Task: estimate the r2SCAN with semicore states result for an O atom (bonded to 1 Ga and 2 Zn at 1.83 to 2.02 Å) in InGaZnO4 (amorphous, low density, 4.75 g/cm³) (defect-free, melt-quenched sample 5) (remark: such values missed their lab check; a learned potential made the glass).
Answer: quadrupole coupling C_Q of ¹⁷O 5.24 MHz

Task: estimate the LAK on r2SCAN geometries result for an O atom (bonded to 1 In, 1 Ga and 2 Zn at 1.94 to 2.24 Å) in amorphous phase of In-Ga-Zn-O with 3:1:2 cation stoichiometry (defect-free, melt-quenched sample 1) (remark: such values missed their lab check; a learned potential made the glass).
Answer: quadrupole coupling C_Q of ¹⁷O 2.81 MHz

Task: estimate the HSE06 on r2SCAN geometries result for an O atom (bonded to 2 In and 2 Zn; 3.90 Å from the defect) at interstitial H (charge -1; as a hydroxyl; nearest metals In at 2.6 Å, Zn at 2.6 Å, In at 2.7 Å, Zn at 2.7 Å and In at 2.8 Å) in amorphous phase of In-Ga-Zn-O with 5:1:6 cation stoichiometry (remark: such values missed their lab check; a learned potential made the glass; the structure isn't a minimum in HSE06; it may ionize in a larger cell; metals trap two of the electrons, and in HSE06 such forms are almost never as stable as charge +1).
Answer: quadrupole coupling C_Q of ¹⁷O -2.75 MHz

Q: What does DFT (r2SCAN) give for an O atom (bonded to 1 In and 2 Zn; 3.75 Å from the defect) at interstitial H (charge -1; as a hydroxyl; nearest metals In at 2.5 Å, Zn at 2.5 Å, In at 2.6 Å, In at 2.6 Å and Zn at 2.7 Å) in amorphous In-Ga-Zn oxide (In:Ga:Zn = 2:1:1) (remark: such values missed their lab check; a learned potential made the glass; metals trap two of the electrons, and in HSE06 such forms are almost never as stable as charge +1)?
A: The quadrupole coupling C_Q of ¹⁷O is 3.89 MHz and the field-gradient asymmetry η is 0.51.